formula & space group & case & functional & remark & result \\
\hline
ScZrSi & P$\bar{6}$2m & neutral zirconium on the silicon site (next to 6 Sc and 3 Zr), 27-atom cell, from the pure elements & r2SCAN meta-GGA & - & formation energy E$_f$ 3.52 eV \\
(110)-oriented WRhPt surface & I4mm & 9.7 Å film & r2SCAN meta-GGA & - & surface energy 2.84 J/m^2 \\
CdO & Pmmn & neutral Cd vacancy (site 1 of 2), 24-atom cell & AM05 & - & net spin magnetization integrated over the cell 2 μB; maximum spin magnetic moment on a single atom 0.411 μB \\
Pd2Au & I4/mmm & neutral Au-on-Pd antisite, 27-atom cell & MS-PBEl & - & electronic density of states near the Fermi level (within about 0.4 eV) 1.149 states/eV per atom \\
La$_2$BiS & R$\bar{3}$m & selenium dopant on a sulfur site, 14.3% Se & DFT (PBEsol) & - & electronic density of states near the Fermi level (within about 0.4 eV) 0.468 states/eV per atom \\
Ag2PdSn & P-6m2 & (11-20) surface, 9.0 Å film & DFT (PBEsol) & - & surface energy 0.69 J/m^2 \\
monoclinic LaScTl2Se4 & P2/m & neutral V_Sc, 32 atoms per supercell & HSE06 hybrid DFT & - & theoretical largest energy gap near the Fermi level 1.247 eV; theoretical electronic gap between occupied and empty levels 0.000 eV \\
SnS$_2$ & R$\bar{3}$m & tantalum dopant on a tin site (site 2 of 2), 1 in 12 & PET-OMat-S+D3(BJ) (machine-learned potential) & - & ΔE$_{sub}$ -1.26 eV \\
Sc5N4 & R-3m & - & LAK & doubtful: it includes the strain energy of another functional's geometry & heat of formation -1.86 eV/atom \\
MgZrPd & P31m & neutral magnesium on the palladium site (6-fold site), 27-atom cell & HSE06 hybrid DFT & doubtful: the average over energy may be far from the value at the Fermi level itself, and can even change the other way & electronic density of states near the Fermi level (within about 0.4 eV) 0.652 states/eV per atom \\
In3Ga3P5As & Pm & Ge substituting for Ga (site 1 of 3), 1 in 6 & HSE06 hybrid DFT & doubtful & theoretical largest energy gap near the Fermi level 0.330 eV \\
Ti$_2$C & P$\bar{3}$m1 & - & DFT (PBEsol) & - & electronic density of states near the Fermi level (within about 0.2 eV) 0.759 states/eV per atom; mean Fermi speed 2.461 10⁵ m/s \\